1. amorphous phase of In-Ga-Zn-O with 3:2:1 cation stoichiometry, In atom (bonded to 5 O at 2.08 to 2.16 Å), pristine, quenched model 6: LAK on r²SCAN geometries (remark: such values missed their lab check, which had only other elements; a learned potential made the glass) QCC C_Q for In-115 -124 MHz
2. Co (space group Fm-3m), Mn_Co-N_i pair, cell with 108 lattice sites, defect–defect distance 3.96 Å, 1 bridging host atom, N 6-fold coordinated to Co: PBEsol on rescaled r²SCAN geometries (remark: not checked against measurements) binding energy (positive for attraction) -0.007 eV
3. one Ni atom adsorbed on the Mo(110) slab with an applied equibiaxial tensile strain of 3%: r²SCAN+rVV10 nearest-neighbor Mo distance at the saddle point of the minimum-barrier hop 2.32 Å, adatom z coordinate at the saddle point of the easiest hop, with the clean surface's topmost atom at z = 0 1.75 Å, q_Bader(TS), lowest-barrier hop -0.39 e, adatom spin moment magnitude (Hirshfeld) at the lowest-barrier hopping saddle point 0.00 μB
4. HfO2 (polar orthorhombic Pca2₁) doped with Er on 6.25% of the cation sublattice and charge-balanced by vacancies on 1.56% of O sites, -2% biaxially strained (111) film, disorder represented by a single Hf30Er2O63 SQS, concerted polarization flip, polar and spacer layers exchanging roles: r²SCAN+rVV10 mean anion travel with respect to the cation sublattice 0.568 Å, average dynamical charge per anion along the switching path -1.95 e
5. perovskite KTaO3, (110) film at 0% biaxial strain, space group Pm-3m, pseudocubic axes a ≤ b, single domain at 0 K and fixed strain: DFT-LDA (remark: the same calculation in r2SCAN+rVV10 missed its lab check; the soft mode is very sensitive to the pseudopotentials) average static dielectric constant 158, static out-of-plane permittivity 161, static εr (E ∥ a) 159, static dielectric constant along b 159, static εr along c 158
6. Al (space group Fm-3m), gallium atoms randomly occupying aluminum lattice sites, concentration of 25.0 per 100 host sites: DFT (PBEsol) (remark: a cell changed shape, which a film might not allow) closest Ga···Ga contact 2.81 Å, minimum interatomic distance r_min for Ga-Al pairs 2.79 Å, closest Al···Al contact 2.78 Å
7. a-In-Ga-O (cation ratio In:Ga = 2:1), Ga atom (with a share of the trapped electrons; neighbours O at 1.87, 1.95 and 1.97 Å; nearest metal In at 2.65 Å; 1.81 Å from the defect) at an O vacancy holding one H (charge -1; as H on metal; the missing O was bonded to 2 In and 1 Ga; nearest metals In at 1.6 Å, Ga at 1.8 Å, In at 2.2 Å, In at 3.5 Å and In at 3.5 Å): HSE06 ΔSCF on r²SCAN geometries (remark: not checked against measurements; a learned potential made the glass; it may ionize in a larger cell; metals trap two of the electrons, and in HSE06 such forms are almost never as stable as charge +1; without the cell's charged background, about 0.2 eV higher per unit of positive charge) ΔBE(Ga 2p) relative to the Ga mean in the defect-free film -0.44 eV
8. Ag, indium–vacancy pair moving on the silver sublattice, path: the lowest for long-range travel: RPBE (remark: a rival form or path lies close; the same calculation in PBEsol missed its lab check) ΔP_min, lowest principal value of the transition-state elastic dipole tensor less the orientational average of the ground-state one (P > 0 for expansion) -0.1 eV, middle eigenvalue of ΔP = P_saddle − ⟨P_ground state⟩, with ⟨ ⟩ the average over orientations (positive for lattice expansion) 0.5 eV, ΔP_max, largest principal elastic dipole of the transition state after subtracting the orientation-averaged ground-state dipole (positive for dilatation of the crystal) 4.8 eV
9. surface step Zr(C2H5)Cl3* + H* → ZrCl3* + C2H6* on the Al-terminated (110) surface of D0_23 ZrAl3: r²SCAN+rVV10//rev-vdW-DF2 (remark: the same calculation in rev-vdW-DF2 missed its lab check; the saddle is only one stage's, and another may be higher; DFT didn't follow the whole path) activation barrier with respect to the separately adsorbed reactants 0.84 eV
10. MoS2 monolayer with 1.4 added F atoms/nm², recoil ejection of SF2 from the surface, outward momentum normal to the surface imparted to the entire SF2 moiety, attached via 3 S–Mo bonds with its S lying 1.35 Å beneath the topmost atom, 1.40 nm² simulation cell, 0 K: r²SCAN molecular dynamics (remark: not checked against measurements) estimated outward translational kinetic energy of emitted SF2 far from the surface, given a recoil of 2.749 eV 0.35 eV, estimated outward translational kinetic energy of emitted SF2 far from the surface, given a recoil of 4.268 eV 1.59 eV
11. TaN (space group Fm-3m), free-standing 0.61 nm diameter [100] nanowire, 12 atoms per repeat, as Ta6N6: RPBE on rescaled r²SCAN geometries (remark: this method missed its lab check on elements' work functions; partly reconstructed from the ideal cut) work function Φ 3.24 eV
12. initially bare TiN(100), then modified (added Cl: 5.6 per nm²), recoil ejection of TiCl from the surface, kick along the outward normal to the group TiCl as a whole, which has 5 Ti-N bonds to the surface and whose Ti lies 2.25 Å below the highest atom, 0.71 nm² cell at 0 K, one trajectory after a recoil of 8.294 eV: r²SCAN molecular dynamics Ek of TiCl normal to the surface (t = 157.31 fs) 0.63 eV
13. Hf0.75Zr0.25O2 (polar orthorhombic Pca2₁) doped with Gd on 12.5% of the cation sublattice and charge-balanced by vacancies on 3.12% of O sites, cell and ions relaxed to zero stress, single Hf21Zr7Gd4O62 SQS cell: r²SCAN+rVV10 calculated density 9.106 g cm⁻³, effective frequency of the polar phonons 289 cm⁻¹
14. Al2SiO5 (amorphous), reaction Si-O + H2 → Si-H + H-O of one molecule with one Si-O bond, for cleavage of one typical Si–O bond of length 1.62 Å, Si center bound to 5 O, departing O bound to 1 Si and 2 Al, angles at O of 93° and 132° to the bond: rev-vdW-DF2 on r²SCAN+rVV10 geometries (remark: not checked against measurements; a learned potential made the glass; the search is unsure in glasses with a metal) insertion energy of the intact molecule from the gas phase to a site beside the bond in the empty glass 0.34 eV
15. reaction of MoHCl3 with H2 to form MoH2Cl2 and HCl in the gas phase: PBE0-D3(BJ)//ωB97X-D3(BJ) (remark: the same calculation in ωB97M-V missed its lab check on transition metals' reaction enthalpies) heat of reaction ΔH at 298 K 130.5 kJ mol⁻¹
16. an extra Rh atom in amorphous Sc2O3, charge -1, mean over cells' lowest sites: r2SCAN meta-GGA (remark: a learned potential made the glass) Bader charge on the Rh atom -0.34 e, M_tot 0.0 μB